Computed values

Within r2SCAN, Sc2Ni3PtGa2 (P3m1) is found to have an electric field gradient Vzz at Pt of -15.0 ×10²¹ V/m² and a ηQ(Pt) of 0.00.

Within r²SCAN+rVV10, C10H9AuBrNS (P-1) is found to have an Au NQCC (absolute value) of 832 MHz and a max. NQR freq. (Au) of 416 MHz.

Within r2SCAN, TaNbIrPt (Pmmm) is found to have an electric field gradient Vzz at Ta of -2.22 ×10²¹ V/m², a ηQ(Ta) of 0.76, a Ta NQCC (absolute value) of 170 MHz, a max. NQR freq. (Ta) of 34.2 MHz and a ηQ(Nb) of 0.32.

Within r²SCAN+SOC, Mn2Ni5Sn (Pbam) is found to have a manganese orbital moment m_orb for S ∥ c of 0.015 μ_B and a m_orb(Mn) for M ∥ a of 0.017 μ_B.

Within r²SCAN+SOC, MnAu₃ (I4/mmm) is found to have a local orbital moment on Mn with [0 1 0.36] as the spin quantisation axis of -0.002 μ_B and a m_orb(Mn) for M ∥ a of -0.001 μ_B.

Within r2SCAN, the Mössbauer signal from 197Au nuclei in Cu₂AuZn₅ (Fmmm) is found to have a quadrupole splitting ΔEQ of Au of -0.28 mm/s, an electric field gradient Vzz at Au of -2.55 ×10²¹ V/m² and a ηQ(Au) of 0.55.

MnAg₄Au₅ (P4/mmm) was studied in r²SCAN+SOC, where its magneto-crystalline anisotropy energy density K_MCA equals -2.34 MJ/m³ and its E_MAE equals -2.5 meV per magnetic atom.

Within HSE06, Cs2BiF6 (Fm-3m) is found to have a theoretical Eg^dir of 1.66 eV and a theoretical fundamental gap including spin–orbit effects of 1.48 eV.